DFT results

formula; space group; case; method; remark; result
(0 1 0) TaAs2 surface; C2/m, #12; 5.1 Å slab; PET-MAD-S 1.6 (machine-learned potential); -; surface energy γ 1.84 J m-2
CmO2; Fm-3m; Y substituting for Cm, 1 in 8; r2SCAN meta-GGA; doubtful; "near-Fermi-level density of states (DOS, window half-width ≈ 0.4 eV) 0.561 states/eV per atom; spin polarization near EF 100 %"
ordered Mg0.25Cd0.5Hg0.25S; I-42m, #121; As(S) center, 1 of 16 replaced; PET-OMat-S (machine-learned potential); -; substitution energy 2.01 eV
(1 0 0) AuIn8Bi2 surface; C2/m, #12; 8.5 Å slab; HSE06 hybrid DFT; -; near-Fermi-level density of states (DOS, window half-width ≈ 0.2 eV) 0.445 states/eV per atom
Ba2CoVO6; Fm-3m; -; DFT-LDA; doubtful: the run may have ended in a false, metastable or unconverged electronic or spin state; net magnetization 0.19 μ_B/atom
(1 1 0) NbW2Si6 surface; I4/mmm, #139; 9.1 Å slab; TM; -; electron work function 4.26 eV
CsLiCdO2; C2/m, #12; H(i)^{×} center, pure-element reservoirs, 30-atom supercell; MS2; doubtful: it includes the strain energy of another functional's geometry; energy of formation 0.96 eV
Cr3Si-type V3Ni; -; -; PBEsol+DMFT; -; "largest local d moment surviving at long times in the paramagnet 0.294 μB; largest equal-time local magnetic moment of any d shell 1.905 μB; quasiparticle mass enhancement 1.376"
FrYPo2; P63/mmc; neutral Po vacancy, 32-atom cell; HSE06 hybrid DFT; doubtful: the moment doesn't fit the electron count, so bands are partly filled on this k-mesh; "calculated largest eigenvalue gap in the neighborhood of the Fermi level 0.552 eV; calculated gap between the highest occupied and lowest unoccupied levels 0.000 eV; total spin magnetic moment of the cell 1.5 μB; maximum atom-resolved spin moment 0.137 μB"
C40 VGe2; -; -; DFT (PBEsol); -; heat of formation -0.28 eV atom⁻¹
TaIr; Pmma, #51; Mo(Ir) center (site 2 of 2), 1 of 12 replaced; r2SCAN meta-GGA; -; "unit-cell parameter a 13.83 Å; b-axis length 2.917 Å; c-axis length 4.787 Å; volume change per atom 0.849 %"
SrAlSiH; -; (11-20) surface slab, approx. thickness 8 Å, F instead of the outermost H; HSE06 hybrid DFT; -; VBM depth below vacuum 4.33 eV
orthorhombic LaS2; -; P(S) center (site 2 of 3), 1 of 32 replaced; r2SCAN meta-GGA; -; "unit-cell parameter a 8.160 Å; b-axis length 16.52 Å; c-axis length 4.140 Å; average distance from the dopant site to its nearest neighbor 2.113 Å; volume change per atom -0.349 %"
TaNb2Co9; P4/mmm; neutral Nb vacancy, 48-atom cell, from the pure elements; DFT (PBEsol); -; energy of formation 4.44 eV
stishovite (SiO2); P42/mnm, #136; Zn(Si) center, 1 of 8 replaced; r2SCAN meta-GGA; -; "unit-cell parameter a 4.233 Å; c-axis length 2.711 Å; average of the 6 shortest interatomic distances from the doping site 1.937 Å; volume change per atom 3.915 %"
Ba2LaTaO6; R-3, #148; Cd(La) center, 1 of 4 replaced; r2SCAN+D3(BJ)-ATM; -; maximum atom-resolved spin moment 0.077 μB